formula, case, theory, remark, mid-film ε⊥ (vs. bulk clamped to the film's in-plane lattice) [%], bulk-averaged out-of-plane polar cation–anion offset Δz_bulk [Å]
a shorted capacitor of tetragonal (P4mm) BaTiO3 (001) between Pt(001) electrodes, "13 cation planes thick, ending in TiO2, fcc Pt strained to fit the film, abrupt single-domain model", r2SCAN+rVV10, not checked against measurements, -1.1, 0.14
SrRuO3/t-BaTiO3 (P4mm)/SrRuO3 (001) junction with RuO2-terminated electrodes at zero bias (short circuit), "17 cation planes thick, ending in BaO, cubic perovskite SrRuO3 strained to fit the film, abrupt single-domain model, with La in place of all the outermost cations at its top interface, polarized away from the top interface, reached by spontaneous reversal from the opposite polarity", r2SCAN+rVV10, not checked against measurements, -0.2, 0.14
T-phase (P4mm) PbTiO3 (001) layer between two grounded Pt (001) contacts, "17 cation planes thick, ending in PbO, fcc Pt strained to fit the film, abrupt single-domain model, with Sr in place of all the outermost cations at its top interface, polarized toward the top interface", r2SCAN+rVV10, not checked against measurements, -2.7, 0.41
short-circuited capacitor of tetragonal P4mm KNbO3(001) with Ni-terminated NiAl(001) electrodes, "17 cation layers, KO-terminated, CsCl-type NiAl strained to match the film, abrupt interfaces, single domain", r2SCAN+rVV10, not checked against measurements, -0.9, 0.14